MgO (Fm-3m), interstitial P, charge +3, no free-carrier scattering, 1e20 defects/cm³ by r2SCAN + T-matrix and Boltzmann transport (remark: this method missed its lab check on dopants that give free carriers; the defect's scattering is probably a little low) -> mean phonon-defect scattering rate (2 THz) 17 ns⁻¹, mean phonon-defect scattering rate (3 THz) 94 ns⁻¹, mean phonon-defect scattering rate (4 THz) 240 ns⁻¹, mean phonon-defect scattering rate (6 THz) 450 ns⁻¹, mean phonon-defect scattering rate (8 THz) 330 ns⁻¹, mean phonon-defect scattering rate (12 THz) 340 ns⁻¹
zinc blende GeSi, Ta_Si defect, ordered model, charge +1, Ta relaxed off the site, like an interstitial beside a vacancy, no free-carrier scattering, 1e20 defects/cm³ by HSE06 (partly with r2SCAN force constants) + T-matrix and Boltzmann transport (remark: the same calculation in r2SCAN missed its lab check on dopants that give free carriers; from a small supercell, whose images affect the defect strongly; the real, disordered material conducts heat much less well) -> mean phonon-defect scattering rate (0.5 THz) 0.078 ns⁻¹, mean phonon-defect scattering rate (1 THz) 1.6 ns⁻¹, mean phonon-defect scattering rate (1.5 THz) 14 ns⁻¹, mean phonon-defect scattering rate (2 THz) 120 ns⁻¹, mean phonon-defect scattering rate (3 THz) 150 ns⁻¹, mean phonon-defect scattering rate (4 THz) 180 ns⁻¹
C (Fd-3m), Zr_C defect, neutral, 1e20 defects/cm³ by r2SCAN + T-matrix and Boltzmann transport (remark: this method missed its lab check) -> mean phonon-defect scattering rate (4 THz) 8.6 ns⁻¹, mean phonon-defect scattering rate (6 THz) 94 ns⁻¹, mean phonon-defect scattering rate (8 THz) 460 ns⁻¹, mean phonon-defect scattering rate (12 THz) 88 ns⁻¹, mean phonon-defect scattering rate (16 THz) 160 ns⁻¹, mean phonon-defect scattering rate (24 THz) 150 ns⁻¹
zinc-blende InP (F-43m), Si on In's site, charge +1, no free-carrier scattering, 1e20 defects/cm³ by PBEsol (partly with r2SCAN force constants) + T-matrix and Boltzmann transport (remark: the same calculation in r2SCAN missed its lab check on dopants that give free carriers; the defect's scattering is probably a little low) -> mean phonon-defect scattering rate (0.5 THz) 0.051 ns⁻¹, mean phonon-defect scattering rate (1 THz) 1.2 ns⁻¹, mean phonon-defect scattering rate (1.5 THz) 11 ns⁻¹, mean phonon-defect scattering rate (2 THz) 39 ns⁻¹, mean phonon-defect scattering rate (3 THz) 230 ns⁻¹